Si–Ge bond cleavage in SiH2(OH)-Ge(SiH3)3 (a cluster model of SiGe) by F⁻ in aqueous solution, with 3 extra explicit water molecules and 1 M etchant, via an associative route
functional: LC-ωPBE-D3(BJ)/SMD//B3LYP-D4
remark: this method missed its lab check; ωB97M-V's barriers for Ge and SiGe are far above those from measured etch rates
Gibbs free energy barrier at 25 °C (largest rise from the reactants or any preceding minimum): 63.5 kJ/mol
log10 of the pseudo-first-order Eyring rate constant per bond in s⁻¹ at 25 °C and 1 mol/L etchant: 1.7

polar orthorhombic (Pca21) ZrO2 with Zn on 9.38% of the cation sites and compensating vacancies on 4.69% of the O sites, stress-free, one quasi-random Zr29Zn3O61 cell, single domain, axis 1 the long one and 3 along the polarization as counted from fluorite
functional: DFT-PBEsol
remark: not checked against measurements
stiffness coefficient C44: 60 GPa
stiffness coefficient C55: 66 GPa
stiffness coefficient C66: 85 GPa

first activated complex formed as HF splits the gallium–arsenic bond of Ga(OH)2(H2O)-AsH2 (a cluster mimicking GaAs) in aqueous solution, 3 further explicit waters, etchant at 1 mol/L, a path on which the metal first binds the new group; at this point: Ga-F forms
functional: B3LYP-D4/C-PCM
length of the Ga–As bond to the leaving group: 2.419 Å
magnitude of the imaginary frequency ν‡: 129 cm-1
forming Ga–F bond distance: 2.384 Å
attack angle relative to the bond to the leaving group: 85 deg

sinoite (N2OSi2), rhenium substituting for silicon (ReSi), Δμi = 0 for all elements, relative to the elemental phases
functional: DFT-HSE06
remark: a hybrid suits this metal reservoir poorly; not checked against measurements
defect formation energy E^f for a mid-gap Fermi level: 6.57 eV
defect charge state q (EF at midgap): 0.00 e
defect formation energy of the +2 charge state for EF at the valence band edge: 2.96 eV
defect formation energy of the +1 charge state for EF at the valence band edge: 3.87 eV
defect formation energy of the 0 charge state for EF at the valence band edge: 6.57 eV
defect formation energy of the -1 charge state for EF at the valence band edge: 11.07 eV